We ran DFT-r2SCAN on WO3 (P4/nmm) and found that its calculated E_g^dir is 0.592 eV. Measurements on WO3 (P21/c) find a smallest direct gap of 3.5 eV (direct optical gap, photoelectrochemical).